DSH run on triclinic C4H4O2 (#2), at 2 GPa finished: theoretical smallest direct gap = 7.297 eV